We ran r2SCAN-D4//ωB97X-D3(BJ) on the metathesis reaction RuCl4 + AlI3 → RuCl3I + AlClI2 in the gas phase (remark: not checked against measurements; a ground state's spin is unsure) and found that its enthalpy of the singlet transition state for step 2 of 2 relative to the separated reactants at 298 K is -84.3 kJ/mol.
When the gas-phase oxidative addition TaHCp2 + N2H4 → TaH(NH2)2Cp2 is calculated with PBE0-D3(BJ)//ωB97X-D3(BJ) (remark: the same calculation in ωB97M-V missed its lab check on activation energies; strong spin-orbit coupling is left out), the relative enthalpy of the triplet transition state for step 1 of 2 at 298 K (separated reactants = 0) is 83.7 kJ/mol.
When the gas-phase ligand exchange NiH(tmeda)Cl + AlH3 → NiH2(tmeda) + AlH2Cl (tmeda: tetramethylethylenediamine) is calculated with PW6B95-D3(BJ)//ωB97X-D3(BJ) (remark: not checked against measurements; a ground state's spin is unsure), the enthalpy of the singlet transition state for step 2 of 2 relative to the separated reactants at 298 K is -143.0 kJ/mol.
We ran PBE0-D3(BJ)//ωB97X-D3(BJ) on the gas-phase ligand exchange PtH(MeCp)(CH3)2 + AlH3 → PtH2(MeCp)(CH3) + AlH2(CH3) (remark: not checked against measurements) and found that its enthalpy of the singlet transition state for step 1 of 2 relative to the separated reactants at 298 K is 16.2 kJ/mol.
When the gas-phase ligand exchange PtH2(CH3)Cp + AlH3 → PtH3Cp + AlH2(CH3) is calculated with ωB97M-V//ωB97X-D3(BJ) (remark: not checked against measurements; one step's saddle wasn't found in DFT), the enthalpy of the singlet transition state for step 1 of 2 relative to the separated reactants at 298 K is 30.8 kJ/mol.
When Pt(OH)F5 + H2O → Pt(OH)2F4 + HF (gas-phase protonolysis) is calculated with PBE0-D3(BJ)//ωB97X-D3(BJ) (remark: the same calculation in ωB97M-V missed its lab check on activation energies; strong spin-orbit coupling is left out), the relative enthalpy of the triplet transition state for step 1 of 2 at 298 K (separated reactants = 0) is 40.6 kJ/mol.
When the metathesis reaction Ta(CH3)3Cl2 + Ga(CH3)3 → Ta(CH3)4Cl + Ga(CH3)2Cl in the gas phase is calculated with PBE0-D3(BJ)//ωB97X-D3(BJ) (remark: not checked against measurements; a lower saddle may exist), the enthalpy of the singlet transition state for step 1 of 2 relative to the separated reactants at 298 K is 12.0 kJ/mol.
When the gas-phase oxygen transfer Ru(cymene) + N2O → RuO(cymene) + N2 (cymene: p-cymene) is calculated with PW6B95-D3(BJ)//ωB97X-D3(BJ) (ωB97X-V for some structures) (remark: the same calculation in ωB97M-V missed its lab check on activation energies; a far lower saddle may exist), the relative enthalpy of the triplet transition state for step 1 of 2 at 298 K (separated reactants = 0) is -21.7 kJ/mol.
We ran ωB97M-V//ωB97X-D3(BJ) (ωB97X-V for some structures) on the gas-phase ligand exchange RuCl2(CO)3 + Al(CH3)3 → Ru(CH3)Cl(CO)3 + Al(CH3)2Cl (remark: not checked against measurements) and found that its enthalpy of the singlet transition state for step 2 of 2 relative to the separated reactants at 298 K is -93.3 kJ/mol.
We ran PBE0-D3(BJ)//ωB97X-D3(BJ) on the gas-phase silylation Ni(CH2CHCH2)Cp + Si2Cl6 → Ni(SiCl3)Cp + SiCl3CH2CHCH2 (remark: not checked against measurements; a far lower saddle may exist) and found that its enthalpy of the singlet transition state for step 2 of 2 relative to the separated reactants at 298 K is 30.8 kJ/mol.
We ran PW6B95-D3(BJ)//ωB97X-D3(BJ) (ωB97X-V for some structures) on the gas-phase ligand exchange W(CH3)F5 + Al(CH3)3 → W(CH3)2F4 + Al(CH3)2F (remark: not checked against measurements) and found that its enthalpy of the singlet transition state for step 2 of 2 relative to the separated reactants at 298 K is -97.5 kJ/mol.
When the gas-phase protolysis PtF6 + HCl → PtClF5 + HF is calculated with r2SCAN-D4//ωB97X-D3(BJ) (remark: the same calculation in ωB97M-V missed its lab check on activation energies; strong spin-orbit coupling is left out), the relative enthalpy of the triplet transition state for step 1 of 2 at 298 K (separated reactants = 0) is -24.2 kJ/mol.
When the gas-phase ligand exchange Co(acac)2 + SiH2I2 → Co(acac)I + SiH2IOC(CH3)(CHC(CH3)(O)) (acac: acetylacetonate) is calculated with ωB97M-V//ωB97X-D3(BJ) (remark: not checked against measurements), the enthalpy of TS 2 of 2 at 298 K relative to the separated reactants, quartet surface is 9.3 kJ/mol.
When the gas-phase ligand exchange Pt(CH3)2(cod) + SiH(CH3)3 → PtH(CH3)(cod) + Si(CH3)4 (cod: 1,5-cyclooctadiene) is calculated with PBE0-D3(BJ)//ωB97X-D3(BJ) (remark: not checked against measurements; part of the path wasn't followed, so the barrier may be higher), the enthalpy of the singlet transition state for step 2 of 2 relative to the separated reactants at 298 K is 78.9 kJ/mol.
When the gas-phase ligand exchange Ru(C2H5)Cp(CO)2 + SiH2I2 → RuCpI(CO)2 + SiH2ICH2CH3 is calculated with PW6B95-D3(BJ)//ωB97X-D3(BJ) (remark: not checked against measurements; DFT didn't confirm the whole path; part of the path wasn't followed, so the barrier may be higher), the Δ‡H at 298 K referenced to the separated reactants (singlet reaction path) is 138.7 kJ/mol.
We ran PBE0-D3(BJ)//ωB97X-D3(BJ) on the gas-phase reaction Ru(C2H5)Cp(CO)2 + Si(NH2)4 → Ru(C2H5)(NH2)(CO)2 + Si(NH2)3(cyclo[CHCHCHCHCH]) (second reactant: a molecular model of an amino group; surface modeled: silicon nitride) (remark: not checked against measurements; another of the model's groups binds in the highest saddle, which may lie too low) and found that its enthalpy of the singlet transition state for step 2 of 2 relative to the separated reactants at 298 K is 142.3 kJ/mol.
When the metathesis reaction Pt(CH2CHCH2)2 + AlH3 → PtH(CH2CHCH2) + AlH2(CH2CHCH2) in the gas phase is calculated with CCSD(T)//ωB97X-D3(BJ) (remark: not checked against measurements; a lower saddle may exist; its basis overbinds saddles with such heavy atoms, so the barrier is probably too low), the enthalpy of the singlet transition state for step 1 of 2 relative to the separated reactants at 298 K is -53.6 kJ/mol.
When the gas-phase addition WO2Cl2 + HCOOH → WO(HCOO)(OH)Cl2 is calculated with PBE0-D3(BJ)//ωB97X-D3(BJ) (remark: not checked against measurements; part of the path wasn't followed, so the barrier may be higher), the enthalpy of the singlet transition state for step 1 of 2 relative to the separated reactants at 298 K is -36.1 kJ/mol.
When the metathesis reaction TaI5 + TiCl4 → TaClI4 + TiCl3I in the gas phase is calculated with r2SCAN-D4//ωB97X-D3(BJ) (remark: not checked against measurements), the enthalpy of the singlet transition state for step 1 of 2 relative to the separated reactants at 298 K is -9.7 kJ/mol.
When RhCl(PF3) + GeH4 → RhH(GeH3)Cl(PF3) (gas phase, oxidative addition) is calculated with ωB97M-V//ωB97X-D3(BJ) (remark: this method missed its lab check on activation energies; a lower saddle may exist), the relative enthalpy of the triplet transition state for step 2 of 2 at 298 K (separated reactants = 0) is 62.2 kJ/mol.
We ran r2SCAN-D4//ωB97X-D3(BJ) on the gas-phase ligand exchange SiH2I2 + In(CH3)3 → SiHI2CH3 + InH(CH3)2 (remark: not checked against measurements; part of the path wasn't followed, so the barrier may be higher) and found that its Δ‡H at 298 K referenced to the separated reactants (singlet reaction path) is 63.7 kJ/mol.
When the gas-phase metathesis reaction between Ti(N(CH3)2)4 and SiH2I2 yielding Ti(N(CH3)2)3I plus SiH2IN(CH3)2 is calculated with PW6B95-D3(BJ)//ωB97X-D3(BJ) (remark: not checked against measurements; part of the path wasn't followed, so the barrier may be higher), the Δ‡H at 298 K referenced to the separated reactants (singlet reaction path) is -24.7 kJ/mol.
When the gas-phase silylation Ir(hfac)(CO)2 + Si2H6 → Ir(SiH3)(CO)2 + SiH3OC(CF3)(CHC(CF3)(O)) (hfac: hexafluoroacetylacetonate) is calculated with PBE0-D3(BJ)//ωB97X-D3(BJ) (remark: not checked against measurements), the enthalpy of the singlet transition state for step 1 of 2 relative to the separated reactants at 298 K is 68.5 kJ/mol.
We ran PW6B95-D3(BJ)//ωB97X-D3(BJ) on the gas-phase ligand exchange TiCpCl3 + AlH3 → TiHCl3 + AlH2Cp (remark: not checked against measurements; one step's saddle wasn't found in DFT) and found that its enthalpy of the singlet transition state for step 1 of 2 relative to the separated reactants at 298 K is 17.8 kJ/mol.